[HSE] CaCdF4 in P4/mmm, +1.6% biaxial strain in the (100) plane: calculated band gap Eg = 6.09 eV
[LDA] orthorhombic TaVGe4 in #26: calculated band gap Eg = 0.00 eV
[PBE+SOC] cubic Ru2TaLi in #225, keeping the LiWRu2 lattice: calculated band gap Eg = 0.00 eV
[GGA-PBE] cubic VPbO3, FM state: calculated band gap Eg = 0.00 eV
[GGA-PBE] orthorhombic Al3In in #65: calculated band gap Eg = 0.00 eV
[GGA-PBE] Pb3Zr2TiO9 in Amm2, -0.5% biaxial strain in the (001) plane: calculated band gap Eg = 2.68 eV
[AM05] monoclinic Ag2Na3Cl5 in #12: calculated band gap Eg = 2.68 eV
[LDA] TiHf2Si6 in C222, on the lattice of TiTa2Si6: calculated band gap Eg = 0.00 eV